Computed values

hybrid DFT (HSE06) predicts that the (10-10) facet of intermetallic Mg3Y3RhPd2 (P-62m) (thickness t = 19.0 Å) has a calculated E_g of 0.00 eV.
r2SCAN+D3(BJ) gives a neutral Nb interstitial in niobium tungsten molybdenum sulfide NbW2MoS8 (Pmm2) (24-atom simulation cell) (remark: doubtful: the cells may differ in a second way, such as a distortion that only some of them made, so their differences needn't come from the stated change) a mean density of states in a window of roughly ±0.4 eV centred on E_F of 0.255 states/eV per atom.
r2SCAN+D3(BJ) gives S substituting for Te (site 2 of 4) in CdZn6Se3Te4 (Cm) (1 in 12) a calculated largest energy gap near the Fermi level of 0.982 eV and a calculated energy gap between occupied and unoccupied states of 0.982 eV.
DFT-PBEsol predicts that Ga incorporated on the Si sublattice (site 6 of 7) in SiGe (P1) (1 in every 14 substituted) (remark: doubtful) has a ΔE_sub of 0.34 eV.
EAM (force field) gives the (11-20) facet of intermetallic CoPt2Cu2 (R3m) (thickness t = 5.3 Å) a surface energy γ of 2.49 J/m2.
BEEF-vdW gives Cd incorporated on the Zn sublattice in intermetallic RuZn4 (I4/m) (1 in every 20 substituted) (remark: doubtful: it includes the strain energy of another functional's geometry) a ΔE_sub of 0.63 eV.
r2SCAN+rVV10 gives the (001) facet of cesium vanadium selenide CsVSe2 (C2/c) (thickness t = 5.3 Å) a net spin moment of 0.50 Bohr magnetons per atom.
SevenNet-0 (machine-learned potential) predicts that Ti2In (P63/mmc) (remark: without LO-TO splitting) has a maximum zone-center phonon frequency (no LO-TO splitting) of 231 cm-1.
DFT-PBEsol predicts that the (101) facet of copper zinc chloride Cu2ZnCl4 (I-42m) (thickness t = 14.2 Å) has an IP of 5.67 eV.
hybrid DFT (HSE06) gives a neutral Al-on-Rh antisite in TaRh2Al (I4/mmm) (32-atom cell) a mean density of states in a window of roughly ±0.4 eV centred on E_F of 0.337 states/eV per atom.
DFT-PBEsol gives a neutral P vacancy (next to 1 Al and 3 Ga) in AlGa4P3Sb2 (Cm) (30-atom cell, chemical potentials of the pure elements) an energy of formation of 3.12 eV.
MS-PBEl predicts that a slab model of the (100) surface of intermetallic BaAuSn (film thickness ~10 Å, plane indexed on the ordered lattice, Pb replacing the outermost Sn atoms) has a work function φ of 3.00 eV.
PET-MAD-S 1.6 (machine-learned potential) predicts that the (11-20) facet of rubidium palladium fluoride RbPdF6 (R-3m) (thickness t = 7.7 Å) has a surface energy γ of 0.14 J/m2.
DFT (r2SCAN) gives Hf incorporated on the Zr sublattice (14-fold site) in zirconium silicide Zr5Si3 (Fmmm) (1 in every 20 substituted) a unit-cell parameter a of 9.880 angstrom, a length of lattice vector b of 9.882 angstrom, a c lattice constant of 12.50 angstrom, a doped-site bond distance d_avg, averaged over the 14 nearest neighbours of 3.050 angstrom and a change in average atomic volume of -0.202 %.
r2SCAN+D3(BJ)-ATM predicts that C substituting for N (site 2 of 4) in Sc5Al3N8 (P2/m) (1 in 16) has a ΔE_sub of 4.39 eV.
PET-OMAD-S (machine-learned potential) predicts that a neutral As antisite on the N site (next to 4 Al) in Al4Ga2N3As3 (P3m1) (36-atom cell, chemical potentials of the pure elements) has an energy of formation of 1.06 eV.
DFT (r2SCAN) predicts that a neutral Ag vacancy in intermetallic Au5Ag (Amm2) (36-atom simulation cell) has an average outward displacement of the defect's nearest neighbors of -0.043 angstrom and a maximum atomic displacement in the host lattice of 0.054 angstrom.
DFT (r2SCAN) gives the (100) surface of FrAsSe3 (P21) (19.8 Å film) a conduction band minimum below the vacuum level of 3.07 eV.
BLYP predicts that the (10-11) facet of cadmium cobalt fluoride CdCo2F6 (P-31m) (thickness t = 13.2 Å) has a conduction band minimum below the vacuum level of 4.97 eV.
DFT-PBEsol predicts that Ti substituting for Zr (site 2 of 2) in CaZr3N4 (P63/mmc) (1 in 18) has a mean density of states in a window of roughly ±0.4 eV centred on E_F of 0.256 states/eV per atom.
HISS predicts that the (010) facet of CuBSSe (Cc) (thickness t = 3.6 Å) has a conduction band minimum below the vacuum level of 3.44 eV.
r2SCAN+rVV10 predicts that the (110) facet of anatase-type TaNO (thickness t = 9.7 Å) has an IP of 6.56 eV.
DFT-PBEsol gives a (010) film of Nb2C (about 8 Å thick, with V for the outermost Nb) a work function φ of 3.86 eV.
HLE17 predicts that CoB2SnO6 (R-3) has a max. atomic spin moment m_s of 2.697 μ_B.
DFT-PBEsol predicts that a neutral Co vacancy in intermetallic CoPtPdNi (I-4m2) (32-atom simulation cell) has an average outward displacement of the defect's nearest neighbors of -0.009 angstrom and a maximum atomic displacement in the host lattice of 0.060 angstrom.
DFT-PBEsol predicts that a neutral Pt-on-Ir antisite (5-fold site) in Zr2Ir3PtSi4 (P-4m2) (30-atom cell) has a mean density of states in a window of roughly ±0.4 eV centred on E_F of 0.373 states/eV per atom.
DFT-PBEsol gives Na incorporated on the Ag sublattice in Ag3AsO4 (R3c) (1 in every 12 substituted) a c lattice constant of 10.45 angstrom, a doped-site bond distance d_avg, averaged over the 4 nearest neighbours of 2.328 angstrom and a change in average atomic volume of -0.132 %.
DFT-PBEsol gives the potassium lanthanum rhenium nitride K2LaReN4 (I-4) a calculated E_g of 2.02 eV.
SCAN+rVV10 gives a neutral C vacancy (site 1 of 2) in ZrNb2C3 (Immm) (30-atom cell, from the pure elements) (remark: doubtful: it includes the strain energy of another functional's geometry) an energy of formation of 0.28 eV.
DFT (r2SCAN) predicts that the (111) surface of K2IrBr6 (Fm-3m) (11.7 Å film) has a surface energy γ of 0.09 J/m2.
MS-PBEl predicts that TaZr2C2N (P3m1) has a calculated E_g of 0.00 eV.
PET-OMat-S (machine-learned potential) predicts that Ga3AlN2PSb (Imm2) has a formation energy from the elements of -0.13 eV atom⁻¹.